At the SOGGA level, Ra2LaAsO6 (Fm-3m, #225) (remark: without LO-TO splitting) shows a top optical phonon of 706 cm⁻¹.

According to r²SCAN+rVV10, rhombohedral graphite (C) (at 4.5 gigapascals) (remark: doubtful: the k-mesh, or the interpolation on it, may be too coarse; without LO-TO splitting) has a top optical phonon of 1603 cm⁻¹. In experiments on C (diamond, Fd-3m) at ambient pressure, the highest zone-centre phonon is 1331 cm⁻¹ (Raman).

According to r2SCAN, Ta4WCr (P4/mmm, #123) (remark: without LO-TO splitting) has a top optical phonon of 237 cm⁻¹.

At the r2SCAN level, In4AlNSb4 (R3m, #160) (remark: without LO-TO splitting) shows a top optical phonon of 506 cm⁻¹.

At the PET-OMat-S (machine-learned potential) level, Hf2Pd3Ag (P4mm, #99) (-0.5% axial strain in the [001] direction) (remark: without LO-TO splitting) shows a top optical phonon of 180 cm⁻¹.

According to SevenNet-l3i5 (machine-learned potential), CsZnScF6 (P312, #149) (remark: without LO-TO splitting) has a top optical phonon of 467 cm⁻¹.

At the HSE06 level, RbNa2Sc3S6 (Cm, #8) (using the RbNa2Sc3Se6 cell parameters) (remark: doubtful: a control may not isolate what it is meant to, or may not be quite as described; without LO-TO splitting) shows a top optical phonon of 318 cm⁻¹.

At the r2SCAN level, CdPbAsSb (Cc, #9) (remark: without LO-TO splitting) shows a top optical phonon of 193 cm⁻¹.

At the r²SCAN+D3(BJ) level, ordered W0.25Mo0.75S0.25Se1.75 (P3m1, #156) (remark: without LO-TO splitting) shows a top optical phonon of 437 cm⁻¹.

According to HSE06, LaAlCl6 (Fm-3m, #225) (remark: without LO-TO splitting) has a top optical phonon of 354 cm⁻¹.

At the HSE06 level, RbCrS2 (R3m, #160) ((10-10) plane strained biaxially by +2%) (remark: without LO-TO splitting) shows a top optical phonon of 341 cm⁻¹.

At the r²SCAN+D3(BJ) level, Sr3Bi2S4Te2 (R-3m, #166) (remark: without LO-TO splitting) shows a top optical phonon of 274 cm⁻¹.

At the PET-OMAD-S (machine-learned potential) level, MgZr3N (Pmmm) (-1.2% biaxial strain in the (100) plane) (remark: without LO-TO splitting) shows a top optical phonon of 576 cm⁻¹.

According to optPBE-vdW, Ti2CuGe (P4/mmm, #123) (remark: without LO-TO splitting) has a top optical phonon of 305 cm⁻¹.

According to r2SCAN, BaLi4As2 (R-3m) (remark: without LO-TO splitting) has a top optical phonon of 401 cm⁻¹.

At the LDA level, SiF4 (I-43m, #217) (at 6 gigapascals) (remark: without LO-TO splitting) shows a top optical phonon of 949 cm⁻¹.

According to PET-OMAD-S (machine-learned potential), CdTl4P4S (R3m, #160) (using the CdIn4P4S cell parameters) (remark: without LO-TO splitting) has a top optical phonon of 338 cm⁻¹.

According to PBEsol, Ba2SrO3 (P-3m1, #164) (remark: without LO-TO splitting) has a top optical phonon of 406 cm⁻¹.

According to PBEsol+D3(BJ), CuSnBi (F-43m, #216) (remark: without LO-TO splitting) has a top optical phonon of 126 cm⁻¹.

According to SevenNet-l3i5 (machine-learned potential), AgCuCl6 (P312, #149) (remark: without LO-TO splitting) has a top optical phonon of 225 cm⁻¹.

At the MACE-MPA-0 (machine-learned potential) level, Hf2Pd2LiAg (Amm2, #38) (remark: without LO-TO splitting) shows a top optical phonon of 436 cm⁻¹.

According to rVV10, HgP2 (P63/mmc, #194) (at 4 gigapascals) (remark: without LO-TO splitting) has a top optical phonon of 508 cm⁻¹.

At the PET-OMat-S (machine-learned potential) level, NbCu2 (I4/mmm, #139) (using the NbPt2 cell parameters) (remark: without LO-TO splitting) shows a top optical phonon of 190 cm⁻¹.

According to PBEsol, Y2CrN (R-3m) (+3% biaxial strain in the (0001) plane) (remark: without LO-TO splitting) has a top optical phonon of 337 cm⁻¹.